Computed values

## PbThF6 (P2/c)
r²SCAN+rVV10 results
electron effective mass at 5° from the c axis: 1.2 m_e
electron effective mass along b: 1.7 m_e
CB effective mass me* at 5° from the a* direction: 2.0 m_e

## UFeSi (Pnma)
DFT (r2SCAN) results
saturation magnetic polarisation Js: 0.12 T
spin polarisation at the Fermi level: 12 %

## Na3NbF8 (C2/c)
DFT (r2SCAN) results
average Na Bader charge: 0.91 e
average Nb Bader charge: 3.16 e
average F Bader charge: -0.74 e

## Cu2HgSiSe4 (Pmn21)
DFT (r2SCAN) results
splitting of the top two valence bands: 0.01 eV